First-principles data

At the r2SCAN meta-GGA level, tetragonal ZrNbMn [I4mm, #107] shows a R at λ = 450 nm of 54 %, a R at λ = 550 nm of 57 %, a R at λ = 633 nm of 62 % and a R at λ = 650 nm of 63 %. At the r2SCAN meta-GGA level, V4Fe [C2/m] shows a spectral position of the reflectivity minimum of 460 nm and a reflectance at the dip of 54 %. At the r2SCAN meta-GGA level, tetragonal V4WIr5 [P4/mmm, #123] shows a mean atomic volume of 13.9 Å³ per atom. At the r2SCAN meta-GGA level, tetragonal CaPtAs [I41md, #109] shows an absolute value of eQV_zz/h at the arsenic nucleus of 29.4 MHz and a highest ν_NQR(As) of 15.1 MHz. According to r2SCAN meta-GGA, orthorhombic Y4GaSbN [Cmcm, #63] has a net magnetization of 0.09 μB per atom. At the r²SCAN+rVV10 level, Cs2BaInBi2 [Pmc21] shows a DOS at the Fermi level (SOC included) of 0.21 per eV per atom. According to r2SCAN meta-GGA, monoclinic CaMgTi2O6 [C2/c, #15] has an avg. Bader charge (Ca) of 1.63 e, an avg. Bader charge (Mg) of 1.77 e, an avg. Bader charge (Ti) of 2.23 e and an avg. Bader charge (O) of -1.31 e. At the r2SCAN meta-GGA level, Y3Au [Pnma] shows a bulk resistivity times mean free path along the axis where the product is largest of 58.2 ×10⁻¹⁶ Ω m² and a charge-current spin polarization Pj of -4 %. According to r2SCAN meta-GGA, tetragonal YAgOSe [P4/nmm, #129] has a Pugh ratio (K/G) of 2.18, a P-wave velocity VP of 4.51 km s⁻¹, a sound velocity vT (shear mode) of 2.41 km s⁻¹, a Debye sound velocity vD of 2.69 km s⁻¹, a Debye temperature θD of 304 K and a κph,min of 0.75 W m⁻¹ K⁻¹. According to r2SCAN meta-GGA, orthorhombic Ca2Al3Ge [Pmm2, #25] has a density of electronic states at εF of 0.38 per eV per atom. According to r²SCAN+U, wolframite-type MnMoO4 [P2/c, #13] has an elastic constant C44 of 46.3 GPa, an elastic constant C55 of 70.9 GPa, an elastic constant C66 of 24.6 GPa, an elastic constant C15 of 6.5 GPa, an elastic constant C25 of -10.5 GPa and an elastic constant C35 of 13.6 GPa. At the r2SCAN meta-GGA level, monoclinic Mg3Pd2Au2 [C2/m, #12] shows a number of 4d electrons per palladium atom in filled states of 9.6, a palladium 4d band centre (filled states only, Fermi level at zero) of -2.63 eV, a number of 5d electrons per gold atom in filled states of 9.8 and a gold 5d band centre (filled states only, Fermi level at zero) of -5.03 eV. At the r2SCAN meta-GGA level, tetragonal WNi12Al3 [P4/mmm, #123] shows a net magnetization of 0.07 μB per atom. At the r2SCAN meta-GGA level, Ca3Ga4Ge4 [Immm] shows a real part of the dielectric function at 633 nm of -4.0 and a dielectric loss factor ε″ at 633 nm wavelength of 29. At the r2SCAN meta-GGA level, tetragonal YSc2MgN [P4/mmm, #123] shows a Drude plasma energy ħΩ_p of 2.00 eV, an rms Fermi velocity ⟨v_F²⟩^(1/2) of 1.96 ×10⁵ m/s, a λ × ρ0 of 27.2 ×10⁻¹⁶ Ω m², a plasma frequency along the direction where it is lowest of 1.86 eV, an ωp,max of 2.07 eV and a best-axis ρλ of 25.4 ×10⁻¹⁶ Ω m². At the r²SCAN+U+rVV10 level, trigonal Tl3Cu2NiBr9 [P-3m1, #164] shows a magnetization of 0.001 T and a spin polarization at EF of 43 %.